Within r2SCAN+rVV10, monoclinic C<sub>5</sub>H<sub>5</sub>ClNO<sub>4</sub>Re in P2<sub>1</sub>/c is found to have an unsigned quadrupole coupling constant (QCC) of Re of 188 MHz, a highest NQR transition frequency for Re of 52.1 MHz, an electric field gradient V<sub>zz</sub> at Cl of 37.0 ×10²¹ V/m², a chlorine electric field gradient (EFG) asymmetry parameter of 0.17, an unsigned quadrupole coupling constant (QCC) of Cl of 73.0 MHz and a highest NQR transition frequency for Cl of 36.7 MHz.

Within DFT-r2SCAN, tetragonal CuAl<sub>2</sub>Se<sub>4</sub> in P-42m is found to have an unsigned quadrupole coupling constant (QCC) of Al of 0.916 MHz, a highest NQR transition frequency for Al of 0.262 MHz, an electric field gradient V<sub>zz</sub> at Se of -8.62 ×10²¹ V/m² and a selenium electric field gradient (EFG) asymmetry parameter of 0.26.

trigonal Ra<sub>3</sub>MgNb<sub>2</sub>O<sub>9</sub> in P-3m1 was studied in DFT-r2SCAN, where its unsigned quadrupole coupling constant (QCC) of Nb equals 6.78 MHz and its highest NQR transition frequency for Nb equals 1.13 MHz.

Within r2SCAN+rVV10, orthorhombic K<sub>2</sub>HI in Pnma is found to have an unsigned quadrupole coupling constant (QCC) of I of 37.3 MHz and a highest NQR transition frequency for I of 10.4 MHz.